Simulation summary

a-SiO2 with CH3 bonded to surface Si at 4.1 groups/nm², C atom (in C5H10O2; bonded to 3 H and C; one of 3 alike) of reacted tBuCOOH (turned into C6H13O2 (with CH3 from the slab, on Si)), surface concentration Γ = 0.69 nm⁻²; r²SCAN+rVV10 (remark: one small patch, and a learned potential made the glass; other products may be lower); bond length d(C-H): 1.09 Å; bond length d(C-C): 1.53 Å; vertical distance above the highest heavy atom of the adsorbate-free surface: 1.7 Å
hydroxylated monoclinic HfO2(-111), with 2.3 terminal OH and 2.3 bridging OH per nm², C atom (in CHF; bonded to H and F, and to O of the surface) of reacted CF2 (split into CHF (with H from the slab, on O) and F (on Hf)), coverage 0.76 per nm²; r²SCAN+rVV10 (remark: other products may be lower); bond length d(C-H): 1.09 Å; bond length d(C-F): 1.31 Å; C(adsorbate)-O(surface) bond distance: 1.21 Å; vertical distance above the highest heavy atom of the adsorbate-free surface: 0.7 Å
bare RuAl(110) surface, C atom (in CH3Si; bonded to 3 H and Si) of reacted SiMeCl3 (split into CH3Si (on Al and Ru) and 3 × Cl (on Al and Ru)), surface concentration Γ = 1.00 nm⁻²; r²SCAN+rVV10 (remark: other products may be lower); bond length d(C-H): 1.09 Å; bond length d(C-Si): 1.86 Å; vertical distance above the highest heavy atom of the adsorbate-free surface: 3.7 Å
NH2/NH-terminated β-Si3N4(0001) with 6.0 NH2 nm⁻² and 6.0 NH nm⁻², C atom (in C10H24MoN3; bonded to 3 H and C; one of 6 alike) of the adsorbed product of the step N-H* + Mo(NtBu)2(NMe2)2 → N-Mo(NtBu)2(NMe2)* + HNMe2, surface concentration Γ = 0.67 nm⁻²; r²SCAN+rVV10 (remark: the product may have lower forms); bond length d(C-H): 1.09 Å; bond length d(C-C): 1.53 Å; vertical distance above the highest heavy atom of the adsorbate-free surface: 4.7 Å
bare Ru(0001) surface, C atom (bonded to H and 2 N, and to Ru of the surface; one of 2 alike) of intact adsorbed 1,2,4-triazole, surface concentration Γ = 0.99 nm⁻²; r²SCAN+rVV10; bond length d(C-H): 1.08 Å; shortest C–N bond length: 1.36 Å; longest C–N bond length: 1.37 Å; C(adsorbate)-Ru(surface) bond distance: 2.52 Å; vertical distance above the highest heavy atom of the adsorbate-free surface: 2.2 Å
bare amorphous InGaZnO4, C atom (bonded to 3 H and N; one of 4 alike) of intact adsorbed SiMe2(NMe2)2, coverage 0.86 per nm²; r²SCAN+rVV10 (remark: one small patch, and a learned potential made the glass); bond length d(C-H): 1.09 Å; bond length d(C-N): 1.49 Å; vertical distance above the highest heavy atom of the adsorbate-free surface: 1.1 Å
bare W(110) surface, C atom (in C2H5S; bonded to 3 H and C) of the adsorbed product of the step EtSH → SEt* + H* (EtSH dissociates at a bond to H), surface concentration Γ = 0.88 nm⁻²; r²SCAN+rVV10 (remark: the product may have lower forms); bond length d(C-H): 1.09 Å; bond length d(C-C): 1.51 Å; vertical distance above the highest heavy atom of the adsorbate-free surface: 3.9 Å
gaseous tricarbonyl(1,3-cyclohexadiene)ruthenium (Ru(chd)(CO)3), C atom (bonded to H, 2 C and Ru; C-C 1.41 to 1.43 Å, C-Ru 2.19 Å; one of 2 alike), isolated molecule; r²SCAN+rVV10; bond length d(C-H): 1.08 Å
Si(100)-(2×1), with one H on each dimer atom, C atom (in CH3; bonded to 3 H, and to Si of the surface; one of 2 alike) of reacted InMe3 (split into CH3In (on Si) and 2 × CH3 (on Si)), coverage 0.85 per nm²; r²SCAN+rVV10 (remark: other products may be lower); bond length d(C-H): 1.09 Å; C(adsorbate)-Si(surface) bond distance: 1.87 Å; vertical distance above the highest heavy atom of the adsorbate-free surface: 2.8 Å
amorphous Al2O3 surface with F at an areal density of 7.2 atoms/nm², C atom (bonded to 3 H and In; one of 2 alike) of intact adsorbed InMe3, surface concentration Γ = 0.90 nm⁻²; r²SCAN+rVV10 (remark: one small patch, and a learned potential made the glass; the surface is metastable, as it has a lower form; at best metastable, as a reacted form is lower; a bond of the surface opens); bond length d(C-H): 1.09 Å; bond length d(C-In): 2.13 Å; vertical distance above the highest heavy atom of the adsorbate-free surface: 2.5 Å
Ir(111)-(2×2)-O (θ = 1/4, fcc sites), C atom (in CH3; bonded to 3 H, and to Ir of the surface; one of 2 alike) of reacted InMe3 (split into CH3In (on Ir) and 2 × CH3 (on Ir)), surface concentration Γ = 0.98 nm⁻²; r²SCAN+rVV10 (remark: other products may be lower); bond length d(C-H): 1.09 Å; C(adsorbate)-Ir(surface) bond distance: 2.11 Å; vertical distance above the highest heavy atom of the adsorbate-free surface: 1.0 Å
bare NiSi (010) substrate (Pnma axes, b < a, c), C atom (in CH3Al; bonded to 3 H and Al) of reacted AlHMe2 (split into CH4Al (on Ni and Si) and CH3 (on Si)), surface concentration Γ = 0.89 nm⁻²; r²SCAN+rVV10 (remark: the thin slab distorts; the surface is metastable, as it has a lower form; other products may be lower); bond length d(C-H): 1.09 Å; bond length d(C-Al): 1.96 Å; vertical distance above the highest heavy atom of the adsorbate-free surface: 3.4 Å
gaseous tetraethylgermane (GeEt4), C atom (bonded to 2 H, C and Ge; one of 4 alike), free molecule; r²SCAN+rVV10; bond length d(C-H): 1.09 Å; bond length d(C-C): 1.53 Å; bond length d(C-Ge): 1.96 Å
bare Cu(111) surface, C atom (bonded to 3 H and C) of intact adsorbed EtCOOH, surface concentration Γ = 1.14 nm⁻²; r²SCAN+rVV10; bond length d(C-H): 1.09 Å; bond length d(C-C): 1.52 Å; vertical distance above the highest heavy atom of the adsorbate-free surface: 4.6 Å
(111) surface of TiN with a full oxygen overlayer where the next nitrogen layer would lie and hydrogen on every third oxygen atom, C atom (in C7H18NSi, which has no bond to the surface; bonded to 3 H and Si; C-Si 1.87 Å) of reacted trimethyl(pyrrolidino)silane (turned into C7H18NSi (with H from the slab, with no bond to the surface)), surface concentration Γ = 1.08 nm⁻²; r²SCAN+rVV10 (remark: an idealized termination; other products may be lower); bond length d(C-H): 1.09 Å; vertical distance above the highest heavy atom of the adsorbate-free surface: 5.2 Å
bare Mo(110) surface, C atom (bonded to H and 2 C) of intact adsorbed Pt(MeCp)Me3, surface concentration Γ = 0.89 nm⁻²; r²SCAN+rVV10 (remark: partly dissociated, with a bond stretched by over 18%); bond length d(C-H): 1.08 Å; minimum bond distance r_min(C–C): 1.40 Å; length of the longest carbon–carbon bond: 1.43 Å; vertical distance above the highest heavy atom of the adsorbate-free surface: 3.4 Å